Computed values

With DFT (r2SCAN), we obtain for L12 NiPt3 (Pm-3m, no. 221) an electronic DOS in a window of about ±0.4 eV centered on the Fermi energy of 1.193 states/eV per atom and a highest spin magnetic moment among all atomic sites of 1.100 μB.

Calculations on HfTi2VO8 (Pmmm) (-3% uniaxial strain along [001]) with DFT-PBEsol yield an electronic DOS in a window of about ±0.4 eV centered on the Fermi energy of 0.226 states/eV per atom, a DOS spin polarization near EF of 92.34 %, a highest spin magnetic moment among all atomic sites of 0.993 μB, a strain energy per atom of 13.35 meV per atom and a uniaxial stress (tension positive) of -13.35 GPa.

With DFT (r2SCAN), we obtain for Hf4CN2 (Cmme, no. 67) an electronic DOS in a window of about ±0.4 eV centered on the Fermi energy of 0.454 states/eV per atom.

Calculations on Ti7ZrSi8 (Amm2, no. 38) with DFT (r2SCAN) yield an electronic DOS in a window of about ±0.4 eV centered on the Fermi energy of 0.520 states/eV per atom.